r²SCAN on HSE06 geometries run on hafnium oxide (HfO₂) [Pca2₁], C replacing O paired with La replacing Hf (C(O)–La(Hf)), charge 0, spin 1/2, on the O site with 4 Hf at a mean 2.18 Å, about C1 symmetry, nucleus: Hf with 7 O at 1.99 to 2.61 Å and 1 C at 2.14 Å, 2.14 Å from the atom with the most spin (remark: the electron may be partly the host's own; the isotropic part lacks core polarization) finished: isotropic hyperfine coupling constant of ¹⁷⁷Hf = -19.9 MHz, ¹⁷⁷Hf dipolar HFC A_dip (A∥ = A_iso + 2A_dip) = 1.00 MHz